DFT results

At the r²SCAN+rVV10 level, a surface Al atom (bonded to 4 O; 3.1 Å below the adsorbate-free surface's top heavy atom) beside reacted Mo(NMe2)4 (turned into C8H25MoN4 (with H from the slab, on O)) on OH-terminated amorphous Al2O3 (7.2 OH nm⁻²) (surface coverage 0.90 nm⁻²) (remark: one small patch, and a learned potential made the glass; the surface is metastable, as it has a lower form; other products may be lower) shows an Al-O bond length (min) of 1.74 angstrom and a d_max(Al–O) of 1.80 angstrom.